Calculated properties

At the r2SCAN with half a core hole level, an O atom (neighbours Zn at 1.94 Å (which has 4 O), In at 2.19 Å (6 O), In at 2.22 Å (6 O), In at 2.22 Å (6 O)) in amorphous oxide with a metal composition of In:Ga:Zn = 5:1:3 (non-defective cell, melt-quench realization 3, spectrum broadened by 1 eV, photon energies calibrated using the experimental ZnO peak) (remark: such values missed their lab check; a learned potential made the glass) shows an onset of the O K-edge absorption (where the cross-section reaches 0.25 Mb) of 531.40 eV, a centroid of the O K-edge absorption (over 528 to 548 eV) of 538.68 eV, a peak energy of the O K-edge absorption (1st of 3 peaks) of 533.5 eV, a peak energy of the O K-edge absorption (2nd of 3 peaks) of 536.4 eV and a peak energy of the O K-edge absorption (3rd of 3 peaks) of 538.9 eV. At the LAK with a full core hole on r2SCAN geometries level, an O atom (neighbours Zn at 1.88 Å (which has 4 O), In at 2.15 Å (5 O), In at 2.19 Å (5 O)) in amorphous oxide with a metal composition of In:Ga:Zn = 2:1:1 (non-defective cell, melt-quench realization 4, spectrum broadened by 1 eV, photon energies calibrated using the experimental ZnO peak) (remark: such values missed their lab check; a learned potential made the glass) shows an onset of the O K-edge absorption (where the cross-section reaches 0.25 Mb) of 531.29 eV, a centroid of the O K-edge absorption (over 528 to 548 eV) of 538.10 eV, a peak energy of the O K-edge absorption (1st of 4 peaks) of 533.2 eV, a peak energy of the O K-edge absorption (2nd of 4 peaks) of 535.7 eV, a peak energy of the O K-edge absorption (3rd of 4 peaks) of 541.0 eV and a peak energy of the O K-edge absorption (4th of 4 peaks) of 543.3 eV.